tetragonal (P4mm) PbTiO3(001) sandwiched between RuO2-terminated SrRuO3(001) electrodes under short-circuit conditions, PbO-terminated film of 25 cation planes, cubic perovskite SrRuO3 electrodes coherently strained to the film, sharp interfaces, monodomain / r2SCAN+rVV10 (remark: not checked against measurements) / lower principal strain of the electrode to fit the film (positive if tensile): -1.0 % / higher principal strain of the electrode to fit the film (positive if tensile): -1.0 %